| Crystal | Symmetry | System | Method | Result |
|---|---|---|---|---|
| WSTe | P-3m1 | - | r²SCAN+rVV10+SOC | average volume per atom 21.7 Å^3/atom |
| HfRuRhGa | F-43m | - | HSE06 hybrid DFT | electronic density of states near the Fermi level (within about 0.2 eV) 0.049 states/eV per atom; Hill shear modulus 118.3 GPa; aggregate Young's modulus Y (VRH) 300.7 GPa; C11 373.8 GPa; C12 141.0 GPa; C44 119.6 GPa |
| beta-molybdenum disilicide | P6<sub>2</sub>22 | +1.8% shear strain between [1-100] and [0001] | DFT (PBEsol) | softest optical mode frequency at q = 0 (negative if unstable) 193.2 cm-1 |
| ZrNbWPd | Immm | -1% uniaxial strain along [010] | r²SCAN+D3(BJ)-ATM | electronic density of states near the Fermi level (within about 0.2 eV) 0.712 states/eV per atom; elastic strain energy 0.800 meV per atom; axial stress under uniaxial loading (tensile positive) -1.562 GPa |